Simulation summary

Task: estimate the PBEsol result for eta-Mn3N2 (uniaxial strain ∥ [001]: -2.4%).
Answer: volume 9.0 Å³ per atom

Task: estimate the MACE-MPA-0 (machine-learned potential) result for trigonal O1 Sn2 Ti6 [No. 164].
Answer: lowest optical phonon at the zone centre (negative if imaginary) 99.42 cm⁻¹